DFT results

Li3N in P6/mmm, No. 191, -1% uniaxial deformation along [0001]
functional: BLYP
strain energy: 0.531 meV atom⁻¹
uniaxial stress (tension positive): -1.455 GPa

Fe2BiAsO6 in R3, No. 146, +3% equibiaxial strain in (0001)
functional: PET-OMat-S (machine-learned potential)
strain energy: 15.40 meV atom⁻¹
average of the two in-plane principal stresses (tension taken as positive): 5.986 GPa

vacancy-ordered double perovskite Cs2SnCl6 in Fm-3m, -3% biaxial strain in the (001) plane
functional: CHGNet 0.3.0 (machine-learned potential)
strain energy: 2.204 meV atom⁻¹
average of the two in-plane principal stresses (tension taken as positive): -0.382 GPa

chalcopyrite AgInSe2 in I-42d, -2% biaxial strain in the (001) plane
functional: DFT-LDA
strain energy: 3.137 meV atom⁻¹
average of the two in-plane principal stresses (tension taken as positive): -0.936 GPa

YRh3C in Pm-3m, +1.5% uniaxial strain along [111]
functional: GGA-PBE
strain energy: 2.128 meV atom⁻¹
uniaxial stress (tension positive): 3.136 GPa

Pt2AuAg in P2/m, -1.5% biaxial strain in the (001) plane
functional: PET-OMat-S (machine-learned potential)
strain energy: 7.377 meV atom⁻¹
average of the two in-plane principal stresses (tension taken as positive): -4.953 GPa

Mg3MnTe4 in P-4m2, No. 115, +1.5% equibiaxial strain in (001)
functional: MACE-MPA-0 (machine-learned potential)
strain energy: 1.735 meV atom⁻¹
average of the two in-plane principal stresses (tension taken as positive): 0.538 GPa

TaCoAl10 in R-3, No. 148, (0001) in-plane biaxial strain of -2.4%, no out-of-plane cell relaxation
functional: EAM (force field)
strain energy: 13.62 meV atom⁻¹
average of the two in-plane principal stresses (tension taken as positive): -5.817 GPa

LaYScAlO6 in R3, No. 146, (10-10) in-plane biaxial strain of +2.4%, no out-of-plane cell relaxation
functional: r²SCAN
strain energy: 14.70 meV atom⁻¹
average of the two in-plane principal stresses (tension taken as positive): 8.256 GPa

Zn2STe in R3m, No. 160, +1.5% uniaxial deformation along [0001]
functional: MACE-MPA-0 (machine-learned potential)
strain energy: 1.525 meV atom⁻¹
uniaxial stress (tension positive): 1.318 GPa

t-ZrO2, +2.4% equibiaxial strain in (001)
functional: GGA-PBE
strain energy: 20.25 meV atom⁻¹
average of the two in-plane principal stresses (tension taken as positive): 11.65 GPa

Al3NPAs in P3m1, No. 156, -2.4% equibiaxial strain in (0001)
functional: GGA-PBE
strain energy: 11.46 meV atom⁻¹
average of the two in-plane principal stresses (tension taken as positive): -4.307 GPa

InGa4AlN6 in P3m1, No. 156, -3% [0001] uniaxial strain, lateral dimensions fixed
functional: PET-MAD-S 1.6 (machine-learned potential)
strain energy: 12.66 meV atom⁻¹
uniaxial stress (tension positive): -11.54 GPa

cuprite Cu2O, +1% uniaxial deformation along [111]
functional: PET-OMat-S (machine-learned potential)
strain energy: 0.042 meV atom⁻¹
uniaxial stress (tension positive): 0.042 GPa

Si7Ge3Sn4 in Imm2, No. 44, +1% uniaxial deformation along [010]
functional: PET-OMat-S (machine-learned potential)
strain energy: 0.765 meV atom⁻¹
uniaxial stress (tension positive): 0.966 GPa

Ta5Ge3 in I4/mcm, No. 140, -0.5% uniaxial deformation along [110]
functional: PET-OMat-S (machine-learned potential)
strain energy: 0.387 meV atom⁻¹
uniaxial stress (tension positive): -1.475 GPa

MgZnO2 in R-3m, No. 166, +2% equibiaxial strain in (0001)
functional: revPBE+D3(BJ)
strain energy: 7.500 meV atom⁻¹
average of the two in-plane principal stresses (tension taken as positive): 6.559 GPa

Ru, -2.4% equibiaxial strain in (11-20)
functional: EAM (force field)
strain energy: 38.65 meV atom⁻¹
average of the two in-plane principal stresses (tension taken as positive): -19.04 GPa

Sc4YN5 in I4/mmm, No. 139, +1% [001] uniaxial strain, lateral dimensions fixed
functional: PET-OMat-S (machine-learned potential)
strain energy: 1.293 meV atom⁻¹
uniaxial stress (tension positive): 3.348 GPa

Mg2STe in P3m1, +2% biaxial strain in the (11-20) plane, other dimensions held
functional: GGA-PBE
strain energy: 6.205 meV atom⁻¹
average of the two in-plane principal stresses (tension taken as positive): 1.666 GPa

SnSiGe2 in Pm, +1.5% shear strain between [001] and [010]
functional: GFN1-xTB (tight binding)
strain energy: 0.499 meV atom⁻¹
τ: 0.418 GPa

NbCd in Pmma, No. 51, -0.5% equibiaxial strain in (001)
functional: CHGNet 0.3.0 (machine-learned potential)
strain energy: 0.548 meV atom⁻¹
average of the two in-plane principal stresses (tension taken as positive): -0.939 GPa

bütschliite K2CaC2O6, (0001) in-plane biaxial strain of +3%, no out-of-plane cell relaxation
functional: MACE-MPA-0 (machine-learned potential)
strain energy: 11.74 meV atom⁻¹
average of the two in-plane principal stresses (tension taken as positive): 3.924 GPa

Pb2ZrTiO6 in Pmm2, No. 25, -1.5% uniaxial deformation along [100]
functional: GGA-PBEsol
strain energy: 1.433 meV atom⁻¹
uniaxial stress (tension positive): -2.190 GPa

Ga7AlP6Sb2 in Pm, No. 6, -2% equibiaxial strain in (001)
functional: GFN1-xTB (tight binding)
strain energy: 6.976 meV atom⁻¹
average of the two in-plane principal stresses (tension taken as positive): -2.413 GPa

R8 Si, (0001) in-plane biaxial strain of +1%, no out-of-plane cell relaxation
functional: GGA-PBEsol
strain energy: 2.390 meV atom⁻¹
average of the two in-plane principal stresses (tension taken as positive): 2.201 GPa

Nb2O5 in P2/m, No. 10, -3% uniaxial deformation along [010]
functional: r²SCAN
remark: doubtful
strain energy: 14.87 meV atom⁻¹

GaAl2As3 in I-4m2, No. 119, -1% uniaxial deformation along [001]
functional: GFN1-xTB (tight binding)
strain energy: 0.318 meV atom⁻¹
uniaxial stress (tension positive): -0.466 GPa

AlSb in F-43m, +1.5% biaxial strain in the (001) plane
functional: SevenNet-0 (machine-learned potential)
strain energy: 2.537 meV atom⁻¹
average of the two in-plane principal stresses (tension taken as positive): 0.881 GPa

zinc-blende SiGe, applied [110]–[001] shear of +2.25%
functional: GFN1-xTB (tight binding)
strain energy: 1.837 meV atom⁻¹
τ: 1.092 GPa

LiFeP in P4/nmm, No. 129, +1.5% uniaxial deformation along [001]
functional: PET-MAD-S 1.6 (machine-learned potential)
strain energy: 0.878 meV atom⁻¹
uniaxial stress (tension positive): 1.406 GPa

PBr3 in P63, No. 173, +0.5% equibiaxial strain in (0001)
functional: rev-vdW-DF2
strain energy: -0.028 meV atom⁻¹
average of the two in-plane principal stresses (tension taken as positive): 0.061 GPa